DFT results

HSE06 on r2SCAN geometries predicts that GaP (F-43m) with Mg on 3.12% of the Ga sites (7.7×10²⁰ cm⁻³) (periodic array of neutral dopants, at the undoped r2SCAN lattice, no spin-orbit coupling) (remark: not checked against measurements) has a L-valley offset from the conduction band edge in the undoped material of 0.240 eV, a dopant-induced change in the L-valley offset from the conduction band edge of -0.007 eV, an energy of the zone-centre electron valley measured from the conduction-band edge, without doping of 0.508 eV and a Δ(EΓ − Ec) of the Γ conduction valley on doping of 0.023 eV.

TASK on r2SCAN geometries gives GaAs (F-43m) with a substitutional thallium concentration of 1.4×10²¹ cm⁻³ (6.25% of the gallium sublattice) (neutral dopants arranged periodically, fixed undoped r2SCAN cell, without spin-orbit interaction) (remark: not checked against measurements) a L-valley offset from the conduction band edge in the undoped material of 0.340 eV and a dopant-induced change in the L-valley offset from the conduction band edge of 0.005 eV.

LAK on r2SCAN geometries gives bulk AlSb (F-43m) in which 1.56% of the antimony sites are occupied by germanium (impurity density 2.7×10²⁰ cm⁻³) (neutral dopants in a periodic supercell, lattice constants fixed at the undoped r2SCAN+rVV10 values, without SOC) (remark: not checked against measurements) a L-valley offset from the conduction band edge in the undoped material of 0.216 eV, a dopant-induced change in the L-valley offset from the conduction band edge of -0.005 eV, an energy of the zone-centre electron valley measured from the conduction-band edge, without doping of 0.706 eV and a Δ(EΓ − Ec) of the Γ conduction valley on doping of -0.017 eV.

r2SCAN gives bulk AlSb (F-43m) in which 3.12% of the aluminum sites are occupied by cadmium (impurity density 5.4×10²⁰ cm⁻³) (neutral dopants in a periodic supercell, lattice constants fixed at the undoped r2SCAN+rVV10 values, without SOC) (remark: not checked against measurements) a L-valley offset from the conduction band edge in the undoped material of 0.229 eV, a dopant-induced change in the L-valley offset from the conduction band edge of -0.002 eV, an energy of the zone-centre electron valley measured from the conduction-band edge, without doping of 0.626 eV and a Δ(EΓ − Ec) of the Γ conduction valley on doping of 0.013 eV.

TASK on r2SCAN geometries predicts that SiGe (F-43m) with S on 1.56% of the Si sites (3.7×10²⁰ cm⁻³) (ordered alloy, periodic array of neutral dopants, at the undoped r2SCAN lattice, site symmetry -43m, no spin-orbit coupling) (remark: not checked against measurements; another form is close in energy, and other methods may prefer it; its carriers are neither clearly free nor bound) has a L-valley offset from the conduction band edge in the undoped material of 0.541 eV.

HSE06 on r2SCAN geometries gives bulk AlSb (F-43m) in which 3.12% of the aluminum sites are occupied by tin (impurity density 5.4×10²⁰ cm⁻³) (neutral dopants in a periodic supercell, lattice constants fixed at the undoped r2SCAN+rVV10 values, without SOC) (remark: not checked against measurements) a L-valley offset from the conduction band edge in the undoped material of 0.191 eV and an energy of the zone-centre electron valley measured from the conduction-band edge, without doping of 0.527 eV.

r2SCAN predicts that AlSb (F-43m) with Mg on 6.25% of the Al sites (1.1×10²¹ cm⁻³) (periodic array of neutral dopants, at the undoped r2SCAN+rVV10 lattice, no spin-orbit coupling) (remark: not checked against measurements) has a L-valley offset from the conduction band edge in the undoped material of 0.229 eV, a dopant-induced change in the L-valley offset from the conduction band edge of 0.059 eV, an energy of the zone-centre electron valley measured from the conduction-band edge, without doping of 0.626 eV and a Δ(EΓ − Ec) of the Γ conduction valley on doping of 0.066 eV.

TASK on r2SCAN geometries gives bulk SiGe (F-43m) in which 1.56% of the silicon sites are occupied by cadmium (impurity density 3.7×10²⁰ cm⁻³) (chemically ordered alloy, periodic neutral impurities, r2SCAN lattice of the undoped host, spin-orbit coupling neglected) (remark: not checked against measurements; its carriers are neither clearly free nor bound) a L-valley offset from the conduction band edge in the undoped material of 0.541 eV and a dopant-induced change in the L-valley offset from the conduction band edge of -0.009 eV.